First-principles data

In the lab, Y2O3 (Ia-3) shows an electron affinity of 1.84 eV. DFT-HSE06 predicts that the Y2O3 (0001) surface (R-3c, no. 167) (10.1 Å slab) has a conduction band minimum below the vacuum level of 1.13 eV. DFT (LDA) predicts that a sheet of GeP (C2/m) (1 layer) has a conduction band minimum below the vacuum level of 4.25 eV. HSE06@PBE predicts that the PbSnSSe (11-20) surface (R3m, no. 160) (12.8 Å slab) has a conduction band minimum below the vacuum level of 3.50 eV. DFT (LDA) predicts that an isolated sheet of Hf3S4Se2 (C2/m, no. 12) (2 ML) has a conduction band minimum below the vacuum level of 5.43 eV.